Compound; Symmetry; Functional; Remark; Result; experimental value
the reaction MoO(OH)I2* → MoO2I2* + H* on Mo(321); -; r²SCAN+rVV10//rev-vdW-DF2; "this method puts whole depositions too far uphill; a bond is so stretched that an adsorbate may be little more than its pieces"; reaction energy with each species adsorbed separately -0.82 eV; -
B2 TiRu; Pm-3m; RPBE; -; cell length a 3.101 Å; a = 3.067 Å (B2)